Computed values

Q: What does DFT-LDA give for the (001) surface plane of monoclinic SrGeN₂ (space group P2₁/c, no. 14) (5.2 Å film)?
A: The valence band maximum below the vacuum level is 3.60 eV.

Q: What does HSE12s give for a two-dimensional (2D) nanosheet of monoclinic Ca₂MnBr₆ (space group C2/m, no. 12) (2 layers)?
A: The valence band maximum below the vacuum level is 7.86 eV.

Task: estimate the GGA-PBEsol result for a slab model of the (112̄0) surface of Ga₄BP₄Sb (about 8 Å thick (on the ordered crystal's own axes)).
Answer: valence band maximum below the vacuum level 4.82 eV

Task: estimate the HISS result for a slab model of the (100) surface of SrInAlTe₄ (about 12 Å thick (on the ordered crystal's own axes)).
Answer: valence band maximum below the vacuum level 6.23 eV

Task: estimate the HSE result for the (100) surface of AmOCl (space group P4/nmm) (9.9 Å film).
Answer: valence band maximum below the vacuum level 5.29 eV

Task: estimate the HISS result for a slab model of the (110) surface of CuGeP₂ (about 8 Å thick (on the ordered crystal's own axes), with As for the outermost P).
Answer: valence band maximum below the vacuum level 5.30 eV

Task: estimate the GGA-PBEsol result for a slab model of the (100) surface of ordered Cd₀.₆Zn₀.₄S (about 8 Å thick ({110} on the underlying cubic axes), with O for the outermost S).
Answer: valence band maximum below the vacuum level 5.56 eV

Task: estimate the HISS result for the (010) surface plane of monoclinic AgTl₂CrCl₆ (space group C2/m, no. 12) (6.9 Å film).
Answer: valence band maximum below the vacuum level 8.02 eV